{"compound": "decomposition of adsorbed Al(CH3)3 to adsorbed Al(CH3)2 and adsorbed CH3 on Rh(211) with 5.6 preadsorbed Cl atoms per nm²", "system": "1.07 nm² cell", "method": "rev-vdW-DF2", "remark": "this method missed its lab check on clean surfaces' barriers; a bond is so stretched that an adsorbate may be little more than its pieces; an adsorbed state may be short-lived; it may split as it lands; the saddle has no imaginary mode on a rigid slab; the layer rearranges into a higher form than its reference, and a lower one may exist", "forward activation barrier from the adsorbed reactant [eV]": 0.07}
{"compound": "reaction Ni(Me-amd)2* → Ni(CH3NC(CH3)NCH2)(Me-amd)* + H* on Al/Ni-terminated NiAl(110) precovered with 21.9 Ni per nm²", "system": "1.64 nm² cell, Me-amd: N,N'-dimethylacetamidinate", "method": "rev-vdW-DF2", "remark": "this method missed its lab check on clean surfaces' barriers; the program warned about an electronic state; the clean surface was searched harder than the layer; it binds differently on the clean surface", "transition-state energy relative to that on the clean surface, both referenced to the gas phase [eV]": -1.04}
{"compound": "sinoite (disilicon dinitride oxide)", "system": "silicon vacancy defect, in its lowest form at each charge", "method": "HSE", "remark": "a doubtful state; not checked against measurements", "Ω_rel for q = +1 with EF at the valence-band maximum [Å³]": -10.7, "relaxation volume at charge +1, Fermi level at the bottom of the conduction band [Å³]": -1.5}
{"compound": "β-silicon nitride", "system": "pair made of a substitutional hafnium impurity at the silicon site and antisite silicon on the nitrogen sublattice, in its lowest form at each charge", "method": "DD-r2SCAN", "remark": "the supercell may bias an open shell's anisotropy; not checked against measurements", "lowest eigenvalue of the elastic dipole tensor in charge state -2, with the Fermi level at the VBM (positive for lattice expansion) [eV]": 14.9, "intermediate principal double-force moment of the defect (elastic dipole, positive = expansive), charge -2, Fermi level at the top of the valence band [eV]": 19.7, "maximum eigenvalue of the elastic dipole tensor Pij for q = -2 and EF = E_VBM (positive = expansive) [eV]": 39.0}
{"compound": "tungsten", "space_group": "Im-3m", "system": "ordered alloy formed by replacing 1 out of every 16 W atoms with P, neutral W15P cell of symmetry Pm-3m, in tension along [100], other stresses relaxed", "method": "r²SCAN", "Cauchy stress at 1% tensile strain [GPa]": 3.50, "Cauchy stress at 2.5% tensile strain [GPa]": 8.29, "Cauchy stress at 5% tensile strain [GPa]": 14.9, "Cauchy stress at 7.5% tensile strain [GPa]": 20.0, "Cauchy stress at 10% tensile strain [GPa]": 23.6, "Cauchy stress at 12.5% tensile strain [GPa]": 25.5}
{"compound": "bare amorphous Al2O3", "system": "etch step *OH + *OH → *O + H2O(g) (H2O forming from OH and a neighbouring OH; once the site has reacted with 2 HCl), at a site with one O that starts bonded to H at 0.97, Al at 1.85, Al at 1.88 and Al at 2.40 Å, whose 0.97 Å bond breaks, 1.11 nm² cell", "method": "rev-vdW-DF2//r2SCAN+rVV10", "remark": "not checked against measurements; one patch of a glass that a learned potential made; the initial surface may have a lower form", "forward barrier height ΔE‡ [eV]": 1.41, "activation energy of the reverse reaction starting from the adsorbed products [eV]": 0.22}
{"compound": "beta-Ga2O3", "space_group": "C2/m", "system": "C on O's site next to Zr on Ga's site, charge -1, on the Ga site with 6 O at 1.94 to 2.08 Å and the O site with 4 Ga at 1.87 to 2.08 Å", "method": "r²SCAN", "remark": "such values missed their lab check", "defect-induced change in the 1s binding energy of one oxygen atom 2.2 Å from the center of the defect (initial-state model, relative to the perfect crystal) [eV]": -0.45, "defect-induced change in the 1s binding energy of one oxygen atom 2.3 Å from the center of the defect (initial-state model, relative to the perfect crystal) [eV]": -0.87, "defect-induced change in the 1s binding energy of one oxygen atom 2.4 Å from the center of the defect (initial-state model, relative to the perfect crystal) [eV]": -0.24, "defect-induced change in the 1s binding energy of one oxygen atom 2.6 Å from the center of the defect (initial-state model, relative to the perfect crystal) [eV]": -0.47, "initial-state O 1s ΔBE referenced to the defect-free host (1 atom, distance to defect center 3.1 Å, algebraic minimum over 2 nonequivalent sites at that distance) [eV]": -0.97, "O 1s BE(defective) − BE(pristine), initial state only, single atom, higher-valued of 2 kinds of site at 3.1 Å from the defect centre [eV]": -0.50}
{"compound": "diamond cubic Si", "space_group": "Fd-3m", "system": "Te on Si's site next to a vacancy of Si, charge 0, spin 1, about C3v symmetry, nucleus: Si with 3 Si at 2.35 to 2.37 Å, with the most spin, mean of 3 alike", "method": "DD-PBE0 on HSE06 geometries", "remark": "the ground state is unsure; the isotropic part lacks core polarization", "A_iso(²⁹Si) [MHz]": -182, "silicon-29 dipolar hyperfine coupling constant (A∥ − A_iso)/2 [MHz]": -16.8}
{"compound": "wurtzite ZnO", "space_group": "P63mc", "system": "N on O's site next to Na on Zn's site, charge +2, C1 symmetry, local vibrational mode: the highest of 2, mainly a stretch of O-N", "method": "HSE06 at r2SCAN's lattice", "remark": "its lab check passed, but had no case like this", "harmonic wavenumber [cm^-1]": 1564}
{"compound": "bond scission step SiH3Cl* → SiH2Cl* + H* on the Ni/Si-terminated (111) facet of NiSi decorated with Ni adatoms at 7.8 nm⁻²", "system": "1.16 nm² cell", "method": "rev-vdW-DF2", "remark": "the saddle is mainly another motion than the bond's breaking", "Si–H distance in the transition state, breaking bond [angstrom]": 1.76, "ν‡ (magnitude of the imaginary frequency, fixed slab) [cm^-1]": 205, "transition-state net Bader charge of the adsorbate [e]": -0.16, "zero-point energy contribution to the forward activation barrier [eV]": -0.03}
{"compound": "polar Pca2₁ phase of HfO2 with 6.25 cat.% Lu and compensating vacancies on 1.56% of O sites", "system": "(111) film at 0% biaxial strain, one quasi-random Hf30Lu2O63 cell, single domain, axis 1 the long one and 3 along the polarization as counted from fluorite", "method": "r2SCAN+rVV10", "remark": "not checked against measurements", "effective thin-film piezoelectric coefficient d33,f (substrate-clamped, along the surface normal) [pm/V]": -1.55}
{"compound": "amorphous-phase SiO2, θ(F) = 4.1 nm⁻²", "system": "ligand transfer F* + HI → I* + HF, which hands I to a top Si atom (originally bonded to 3 O and 1 F), 1.45 nm² cell", "method": "ωB97M-V//r2SCAN+rVV10", "remark": "not checked against measurements; one patch of a glass that a learned potential made; the surface is metastable, as it has a lower form", "binding energy of the reactant on the surface before reaction (negative if bound) [eV]": -0.33, "overall reaction energy, separated reactants to separated products [eV]": 0.78, "reaction energy from the separated reactants to the adsorbed products, before desorption [eV]": 0.60, "product desorption energy [eV]": 0.18}
{"compound": "amorphous indium gallium zinc oxide with an atomic ratio of In:Ga:Zn = 3:1:1", "system": "O atom (of a hydroxyl; neighbours Ga at 2.16 Å (which has 5 O), In at 2.20 Å (6 O), In at 2.20 Å (6 O); H at 0.969 Å; 0.97 Å from the defect) at an O vacancy holding two H (charge +2; as one H on metal and a hydroxyl; the missing O was bonded to 4 In; nearest metals In at 2.1 Å, In at 2.5 Å, In at 2.6 Å, In at 3.1 Å and In at 3.7 Å)", "method": "r2SCAN ΔSCF", "remark": "a learned potential made the glass; without the cell's charged background, about 0.2 eV higher per unit of positive charge", "O 1s core-level shift (CLS) from the mean O binding energy in the pristine film [eV]": 1.80}
{"compound": "amorphous HfO2 with 6.7 OH groups/nm²", "system": "Si atom (in Br3Si; bonded to 3 Br, and to O of the surface) of reacted SiBr4 (split into Br3Si (on O) and Br (on Hf)), coverage 0.84 per nm²", "method": "r2SCAN+rVV10", "remark": "one small patch, and a learned potential made the glass; other products may be lower", "length of the shortest silicon–bromine bond [angstrom]": 2.20, "longest Si–Br bond [angstrom]": 2.23, "r(Si_ads–O_surf) [angstrom]": 1.58, "height above the topmost non-hydrogen atom of the adsorbate-free surface [angstrom]": 1.7}
{"compound": "(0001) face of hexagonal La2O3, initially bare, after each of 7.5 O per nm² is replaced by 2 Cl", "system": "1.20 nm² cell", "method": "r2SCAN+rVV10", "remark": "a rebuilt layer, which a real surface needn't reach", "average Bader charge before modification on lifted surface La bonded to 4 added Cl [e]": 2.09, "⟨q_Bader⟩ after modification, lifted surface La bonded to 4 added Cl [e]": 2.11, "mean interatomic distance r(La–O) in the unmodified structure for back bonds that remain intact when surface La binds 4 added Cl and is lifted [angstrom]": 2.348, "La–O bond length following modification, averaged over the intact back bonds of raised surface La bonded to 4 added Cl [angstrom]": 2.438}
{"compound": "amorphous In-Zn-O with In:Zn = 1:5", "system": "O atom (of those within 4 Å) whose 1s level changes most at an O vacancy (charge +2)", "method": "HSE06 ΔSCF on r2SCAN geometries", "remark": "not checked against measurements; a learned potential made the glass; some sites aren't minima in HSE06; some sites include a lasting rearrangement of the glass", "O 1s binding energy shift scatter (1σ, 25 sites) [eV]": 0.42}